{"formula": "C₅Si₄Ti", "sg": "Cm, monoclinic", "case": "P_Si (site 4 of 4), 1 of 12 replaced", "xc": "DFT (PBEsol)", "substitutional energy [eV]": 0.89}
{"formula": "Ti3SiO", "sg": "Cmcm", "case": "Ge substituting for Si, 1 in 6", "xc": "hybrid DFT (HSE06)", "substitutional energy [eV]": 0.35}
{"formula": "GeY", "sg": "Pnma, orthorhombic", "case": "Al_Ge, 1 of 16 replaced", "xc": "PET-OMAD-S (machine-learned potential)", "substitutional energy [eV]": 0.92}
{"formula": "dipalladium silicide", "sg": "P31m, trigonal", "case": "Au_Pd (4-fold site), 1 of 18 replaced", "xc": "DFT (r2SCAN)", "substitutional energy [eV]": 1.17}
{"formula": "YSc2Pd4Zn", "sg": "R-3m", "case": "In substituting for Zn, 1 in 4", "xc": "hybrid DFT (HSE06)", "substitutional energy [eV]": -0.26}
{"formula": "GaIn₅S₂Se₄", "sg": "P3m1, trigonal", "case": "P_S (site 2 of 2), 1 of 6 replaced", "xc": "HSE06+D3(BJ)", "substitutional energy [eV]": 2.21}
{"formula": "BaMg₆Sn₂", "sg": "P4/mmm, tetragonal", "case": "Li_Mg (14-fold site), 1 of 24 replaced", "xc": "hybrid DFT (HSE06)", "substitutional energy [eV]": -0.25}
{"formula": "Br₂I₄PtRb₂", "sg": "I4/mmm, tetragonal", "case": "S_Br, 1 of 8 replaced", "xc": "DFT (PBEsol)", "substitutional energy [eV]": 1.92}
{"formula": "Au3Ag7Ga", "sg": "P3", "case": "Ni substituting for Ag (next to 7 Ag, 2 Au and 2 Ga), 1 in 21", "xc": "DFT (r2SCAN)", "substitutional energy [eV]": 0.49}
{"formula": "Ir₇Si₆Ti₄", "sg": "Im-3m, cubic", "case": "Nb_Ti, 1 of 8 replaced", "xc": "hybrid DFT (HSE06)", "remark": "doubtful: it includes the strain energy of another functional's geometry", "substitutional energy [eV]": 1.41}
{"formula": "tungsten hemiboride", "sg": "I4/mcm, tetragonal", "case": "Sr_W, 1 of 16 replaced", "xc": "DFT (LDA)", "remark": "doubtful: it includes the strain energy of another functional's geometry", "substitutional energy [eV]": 5.32}
{"formula": "CaIrO₆Sr₃", "sg": "R-3c, rhombohedral", "case": "S_O, 1 of 24 replaced", "xc": "MACE-MPA-0 (machine-learned potential)", "substitutional energy [eV]": 2.62}
{"formula": "AuCu₃", "sg": "P6₃/mmc, hexagonal", "case": "Ag_Cu, 1 of 18 replaced", "xc": "N12", "remark": "doubtful: it includes the strain energy of another functional's geometry", "substitutional energy [eV]": 0.29}
{"formula": "Au₁₃Cu₃", "sg": "Amm2, orthorhombic", "case": "Pt_Au (site 4 of 7), 1 of 26 replaced", "xc": "DFT (r2SCAN)", "substitutional energy [eV]": 0.04}
{"formula": "Cs₄O₄Pt", "sg": "I4/m, tetragonal", "case": "N_O, 1 of 16 replaced", "xc": "DFT (r2SCAN)", "substitutional energy [eV]": 3.51}
{"formula": "NiPRh", "sg": "P31m, trigonal", "case": "S_P (3-fold site), 1 of 9 replaced", "xc": "hybrid DFT (HSE06)", "remark": "doubtful: it includes the strain energy of another functional's geometry", "substitutional energy [eV]": 1.32}
{"formula": "Ba₂BiNbO₆", "sg": "C2/c, monoclinic", "case": "Zr_Bi, 1 of 4 replaced", "xc": "vdW-DF", "remark": "doubtful: it includes the strain energy of another functional's geometry", "substitutional energy [eV]": -5.48}
{"formula": "La3Ga4Cl", "sg": "I4/mcm", "case": "Se substituting for Cl, 1 in 4", "xc": "SevenNet-0 (machine-learned potential)", "substitutional energy [eV]": 0.11}
{"formula": "As₄Cd₂Ge", "sg": "Pnma, orthorhombic", "case": "Mn_As (4-fold site), 1 of 16 replaced", "xc": "DFT (PBEsol)", "remark": "doubtful", "substitutional energy [eV]": 2.27}
{"formula": "OP₃S₄Sc₈", "sg": "R-3m, rhombohedral", "case": "Te_S (site 1 of 2), 1 of 8 replaced", "xc": "r2SCAN+SOC", "remark": "doubtful: it includes the strain energy of another functional's geometry", "substitutional energy [eV]": 1.74}
{"formula": "W2STe3", "sg": "Pmn21", "case": "Cl substituting for S, 1 in 4", "xc": "rev-vdW-DF2", "remark": "doubtful: it includes the strain energy of another functional's geometry", "substitutional energy [eV]": 1.46}
{"formula": "Hf₄S₄SeTe₃", "sg": "P3m1, trigonal", "case": "Br_S (site 2 of 4), 1 of 12 replaced", "xc": "mBEEF", "remark": "doubtful: it includes the strain energy of another functional's geometry", "substitutional energy [eV]": 0.50}
{"formula": "AsCu₃S₄", "sg": "Pmn2₁, orthorhombic", "case": "Mo_As, 1 of 4 replaced", "xc": "PET-OMat-S (machine-learned potential)", "substitutional energy [eV]": -1.17}
{"formula": "body-centered cubic elemental tantalum", "case": "Ni_Ta, 1 of 32 replaced", "xc": "hybrid DFT (HSE06)", "substitutional energy [eV]": 0.24}
{"formula": "LaMnGe", "sg": "P4/nmm", "case": "Sn substituting for Ge, 1 in 8", "xc": "PET-OMat-S (machine-learned potential)", "substitutional energy [eV]": 0.55}
{"formula": "AlAs₃GaIn", "sg": "P3m1, trigonal", "case": "Se_As (next to 1 Al and 3 Ga), 1 of 12 replaced", "xc": "hybrid DFT (HSE06)", "remark": "doubtful: it includes the strain energy of another functional's geometry", "substitutional energy [eV]": 0.58}
{"formula": "MgGaAlO4", "sg": "C2/m", "case": "Cd substituting for Ga, 1 in 6", "xc": "MACE-MPA-0+D3(BJ) (machine-learned potential)", "substitutional energy [eV]": 3.27}
{"formula": "HfPd3Ga2", "sg": "P-3m1", "case": "Cd substituting for Pd (next to 7 Ga, 1 Hf and 6 Pd), 1 in 18", "xc": "PET-MAD-S 1.6 (machine-learned potential)", "substitutional energy [eV]": 1.13}
{"formula": "Cd4HgSTe4", "sg": "R3m", "case": "Br substituting for S, 1 in 4", "xc": "hybrid DFT (HSE06)", "substitutional energy [eV]": 0.32}
{"formula": "CuBS2", "sg": "I-42d", "case": "Ge substituting for Cu, 1 in 8", "xc": "r2SCAN+rVV10", "substitutional energy [eV]": 4.26}
{"formula": "GaIn₃P₂Sb₂", "sg": "P1, triclinic", "case": "Si_Ga, 1 of 4 replaced", "xc": "hybrid DFT (HSE06)", "remark": "doubtful: it includes the strain energy of another functional's geometry", "substitutional energy [eV]": 1.46}
{"formula": "Al₂Ga₂La", "sg": "I4/mmm, tetragonal", "case": "Lu_La, 1 of 9 replaced", "xc": "optB88-vdW", "remark": "doubtful: it includes the strain energy of another functional's geometry", "substitutional energy [eV]": 1.27}